Computed values

LaNi2Rh (R-3m, #166) was studied in r²SCAN, where its number of 5d electrons per lanthanum atom in filled states equals 2.4, its DOS-weighted average of E − E_F over occupied La 5d states equals -2.81 eV, its number of 4f electrons per lanthanum atom in filled states equals 0.3, its DOS-weighted average of E − E_F over occupied La 4f states equals -1.87 eV, its number of 3d electrons per nickel atom in filled states equals 8.8 and its DOS-weighted average of E − E_F over occupied Ni 3d states equals -1.83 eV. Within r²SCAN, Ti3CoC (Cmcm, #63) is found to have a number of 3d electrons per titanium atom in filled states of 2.8, a DOS-weighted average of E − E_F over occupied Ti 3d states of -1.85 eV, a number of 3d electrons per cobalt atom in filled states of 7.8, a DOS-weighted average of E − E_F over occupied Co 3d states of -2.04 eV, a number of 2p electrons per carbon atom in filled states of 3.4 and a DOS-weighted average of E − E_F over occupied C 2p states of -3.24 eV. LiMgAlH6 (P321, #150) was studied in r²SCAN, where its number of 3p electrons per aluminum atom in filled states equals 2.1, its occupied Al 3p band centre relative to the VBM equals -2.97 eV, its number of 1s electrons per hydrogen atom in filled states equals 1.4 and its occupied H 1s band centre relative to the VBM equals -2.12 eV. CaAu6Zn2 (P6/mmm, #191) was studied in r²SCAN, where its number of 5d electrons per gold atom in filled states equals 9.8, its DOS-weighted average of E − E_F over occupied Au 5d states equals -4.81 eV, its number of 3d electrons per zinc atom in filled states equals 10 and its DOS-weighted average of E − E_F over occupied Zn 3d states equals -7.61 eV. C13H13F3N2O4S (P-1, #2) was studied in r2SCAN+rVV10, where its number of 2p electrons per nitrogen atom in filled states equals 2.9, its occupied N 2p band centre relative to the VBM equals -5.66 eV, its number of 3p electrons per sulfur atom in filled states equals 1.4, its occupied S 3p band centre relative to the VBM equals -5.82 eV, its number of 2p electrons per fluorine atom in filled states equals 5.1 and its occupied F 2p band centre relative to the VBM equals -5.79 eV. Within r²SCAN, K4Rh3IrO8 (R-3m, #166) is found to have a number of 3p electrons per potassium atom in filled states of 5.9, an occupied K 3p band centre relative to the VBM of -14.12 eV, a number of 4d electrons per rhodium atom in filled states of 7.4, an occupied Rh 4d band centre relative to the VBM of -2.44 eV, a number of 5d electrons per iridium atom in filled states of 7.1 and an occupied Ir 5d band centre relative to the VBM of -2.24 eV. pyrite-type PdN2 (Pa-3) was studied in r²SCAN, where its number of 4d electrons per palladium atom in filled states equals 8.8, its DOS-weighted average of E − E_F over occupied Pd 4d states equals -2.83 eV, its number of 2p electrons per nitrogen atom in filled states equals 3.3 and its DOS-weighted average of E − E_F over occupied N 2p states equals -6.67 eV. NaSnSbBr6 (P4_2nm, #102) was studied in r2SCAN+rVV10, where its number of 4p electrons per bromine atom in filled states equals 5.4 and its occupied Br 4p band centre relative to the VBM equals -2.56 eV. Rb4U3PuTe8 (R-3m, #166) was studied in r2SCAN+rVV10, where its number of 4p electrons per rubidium atom in filled states equals 6.0, its DOS-weighted average of E − E_F over occupied Rb 4p states equals -12.30 eV, its number of 6d electrons per uranium atom in filled states equals 2.0, its number of 5f electrons per uranium atom in filled states equals 3.2, its DOS-weighted average of E − E_F over occupied U 5f states equals -0.56 eV and its number of 6d electrons per plutonium atom in filled states equals 2.0. Sc8CoPt2 (C2/m, #12) was studied in r²SCAN, where its number of 3d electrons per scandium atom in filled states equals 1.9, its DOS-weighted average of E − E_F over occupied Sc 3d states equals -1.46 eV, its number of 3d electrons per cobalt atom in filled states equals 7.9, its DOS-weighted average of E − E_F over occupied Co 3d states equals -1.96 eV, its number of 5d electrons per platinum atom in filled states equals 8.9 and its DOS-weighted average of E − E_F over occupied Pt 5d states equals -3.75 eV. Within r²SCAN, Ti5WIn2 (I4/mmm, #139) is found to have a number of 3d electrons per titanium atom in filled states of 2.9, a DOS-weighted average of E − E_F over occupied Ti 3d states of -1.34 eV, a number of 5d electrons per tungsten atom in filled states of 5.2, a DOS-weighted average of E − E_F over occupied W 5d states of -1.68 eV, a number of 5s electrons per indium atom in filled states of 1.2 and a DOS-weighted average of E − E_F over occupied In 5s states of -6.11 eV. Within r²SCAN, Sr2Ru5Ga9 (I4/mmm) is found to have a number of 4d electrons per ruthenium atom in filled states of 7.5, a DOS-weighted average of E − E_F over occupied Ru 4d states of -2.11 eV, a number of 4s electrons per gallium atom in filled states of 1.1, a DOS-weighted average of E − E_F over occupied Ga 4s states of -6.79 eV, a number of 4p electrons per gallium atom in filled states of 2.1 and a DOS-weighted average of E − E_F over occupied Ga 4p states of -3.42 eV. TaRuRhCu (F-43m) was studied in r²SCAN, where its number of 3d electrons per copper atom in filled states equals 9.7 and its DOS-weighted average of E − E_F over occupied Cu 3d states equals -2.34 eV. C4H10Cl4NbS2 (P2_1, #4) was studied in r2SCAN+rVV10, where its number of 4d electrons per niobium atom in filled states equals 3.6, its number of 2p electrons per carbon atom in filled states equals 3.3, its number of 1s electrons per hydrogen atom in filled states equals 0.6, its occupied H 1s band centre relative to the VBM equals -6.45 eV, its number of 3p electrons per sulfur atom in filled states equals 4.0 and its number of 3p electrons per chlorine atom in filled states equals 5.4. Within r²SCAN, TaVSi4 (P2, #3) is found to have a number of 5d electrons per tantalum atom in filled states of 4.5, a DOS-weighted average of E − E_F over occupied Ta 5d states of -3.21 eV, a number of 3d electrons per vanadium atom in filled states of 4.2, a DOS-weighted average of E − E_F over occupied V 3d states of -2.08 eV, a number of 3p electrons per silicon atom in filled states of 2.7 and a DOS-weighted average of E − E_F over occupied Si 3p states of -4.69 eV. Rh3PtBi4 (P2/m, #10) was studied in r²SCAN, where its number of 6p electrons per bismuth atom in filled states equals 3.0 and its DOS-weighted average of E − E_F over occupied Bi 6p states equals -3.70 eV. Within r²SCAN, Pd4Pt2Sn (C2/m, #12) is found to have a number of 5p electrons per tin atom in filled states of 2.5 and a DOS-weighted average of E − E_F over occupied Sn 5p states of -4.37 eV. Pt5Cu2Si (Pbam, #55) was studied in r²SCAN, where its number of 5d electrons per platinum atom in filled states equals 9.1, its DOS-weighted average of E − E_F over occupied Pt 5d states equals -3.45 eV, its number of 3d electrons per copper atom in filled states equals 9.7, its DOS-weighted average of E − E_F over occupied Cu 3d states equals -2.34 eV, its number of 3p electrons per silicon atom in filled states equals 2.7 and its DOS-weighted average of E − E_F over occupied Si 3p states equals -5.53 eV. SrCaZnGe (F-43m) was studied in r²SCAN, where its number of 3d electrons per zinc atom in filled states equals 10, its DOS-weighted average of E − E_F over occupied Zn 3d states equals -7.73 eV, its number of 4s electrons per germanium atom in filled states equals 1.7, its DOS-weighted average of E − E_F over occupied Ge 4s states equals -8.10 eV, its number of 4p electrons per germanium atom in filled states equals 4.1 and its DOS-weighted average of E − E_F over occupied Ge 4p states equals -1.69 eV. Within r2SCAN+rVV10, InTe (P-6m2) is found to have a number of 5s electrons per indium atom in filled states of 1.2, an occupied In 5s band centre relative to the VBM of -5.99 eV, a number of 5p electrons per indium atom in filled states of 1.8, a number of 5s electrons per tellurium atom in filled states of 1.7, an occupied Te 5s band centre relative to the VBM of -11.33 eV and a number of 5p electrons per tellurium atom in filled states of 4.3. LaCe2Pd2Cu2Si4 (Immm, #71) was studied in r²SCAN, where its number of 4f electrons per cerium atom in filled states equals 1.1, its DOS-weighted average of E − E_F over occupied Ce 4f states equals -0.37 eV, its number of 4d electrons per palladium atom in filled states equals 9.2, its DOS-weighted average of E − E_F over occupied Pd 4d states equals -3.62 eV, its number of 3d electrons per copper atom in filled states equals 9.7 and its DOS-weighted average of E − E_F over occupied Cu 3d states equals -3.55 eV. SrPd3Bi2 (C2/m, #12) was studied in r²SCAN, where its number of 4d electrons per palladium atom in filled states equals 9.5, its DOS-weighted average of E − E_F over occupied Pd 4d states equals -2.80 eV, its number of 6s electrons per bismuth atom in filled states equals 1.8, its DOS-weighted average of E − E_F over occupied Bi 6s states equals -11.27 eV, its number of 6p electrons per bismuth atom in filled states equals 3.5 and its DOS-weighted average of E − E_F over occupied Bi 6p states equals -3.18 eV. Within r²SCAN, Y4GaSbS9 (Aea2) is found to have a number of 4d electrons per yttrium atom in filled states of 1.7, a number of 4s electrons per gallium atom in filled states of 0.9, an occupied Ga 4s band centre relative to the VBM of -7.49 eV, a number of 4p electrons per gallium atom in filled states of 1.7, a number of 5s electrons per antimony atom in filled states of 1.8 and an occupied Sb 5s band centre relative to the VBM of -7.95 eV. Ce2PdSi3 (P6/mmm, #191) was studied in r²SCAN, where its number of 5d electrons per cerium atom in filled states equals 2.2, its DOS-weighted average of E − E_F over occupied Ce 5d states equals -2.45 eV, its number of 4f electrons per cerium atom in filled states equals 1.1, its DOS-weighted average of E − E_F over occupied Ce 4f states equals -0.32 eV, its number of 4d electrons per palladium atom in filled states equals 9.2 and its DOS-weighted average of E − E_F over occupied Pd 4d states equals -3.91 eV.